Computed values

Crystal, Space group, System, Theory, Electron work function [eV]
tetragonal Ni2YSi2(103) surface, I4/mmm, ISPIN = 1, DFT-r2SCAN, 4.1
orthorhombic MnMoZr(211) surface, Imma, -, DFT-r2SCAN, 3.9
hexagonal SnHfCu2(10-10) surface, P63/mmc, -, DFT-r2SCAN, 4.9
orthorhombic Ta2S(001) surface, Pbcm, -, DFT (LDA), 4.8
tetragonal Cu2SrAs2(116) surface, I4/mmm, -, DFT-r2SCAN, 3.8
cubic ZnPd3(211) surface, Pm-3m, -, DFT-r2SCAN, 4.8
tetragonal Ni3Fe4(105) surface, I4/mmm, -, DFT-r2SCAN, 4.6
tetragonal Ni2TbGe2(103) surface, I4/mmm, ISPIN = 1, DFT-r2SCAN, 4.2